Simulation summary

Task: estimate the PBEsol on HSE06 geometries result for Al on Ga's site next to Be on Ga's site in beta-Ga2O3 (C2/m) (charge +1, spin 1, on the Ga site with 4 O at a mean 1.84 Å and the Ga site with 6 O at a mean 2.00 Å, about C1 symmetry, nucleus: Ga with 6 O at 1.91 to 2.18 Å, 2.18 Å from the atom with the most spin).
Answer: ⁶⁹Ga quadrupole coupling constant 23.2 MHz and ∫(ρ↑ − ρ↓) dV over the atom's Voronoi cell -0.004 electrons

Task: estimate the ωB97M-V//ωB97X-D3(BJ) result for the reactant complex of the gas-phase abstraction TiCpCl3 + SiCl3 → TiCpCl2 + SiCl4 (doublet) (remark: not checked against measurements).
Answer: relative enthalpy at 298 K (vs. separated reactants) -21.4 kJ/mol

Q: What does r2SCAN+rVV10 with HSE06 band edges give for Sn on the Sb site in BiSbTe3 (P2/m) (ordered alloy) (remark: this method missed its lab check)?
A: The upper limit of the stable charge-state range is 0.00 e and the lowest stable charge state q is -1 e.

Task: estimate the r2SCAN+rVV10//rev-vdW-DF2 result for the reaction Mo((CH3)3CN)2(N(CH3)2)2(g) + Si2H6(g) → MoSi2(s) + (CH3)3CNH2(g) + CH3C(CH2)CH3(g) + 2 CH3NCH2(g) + 7/2 H2(g) + 1/2 N2(g) (remark: this method missed its lab check, putting depositions too far uphill).
Answer: reaction energy without zero-point or thermal corrections 0.64 eV, free energy of reaction, ΔG_r, at 200 °C and a partial pressure of 1 bar for each gas -3.58 eV, free energy of reaction, ΔG_r, at 300 °C and a partial pressure of 1 bar for each gas -4.36 eV and free energy of reaction, ΔG_r, at 400 °C and a partial pressure of 1 bar for each gas -5.14 eV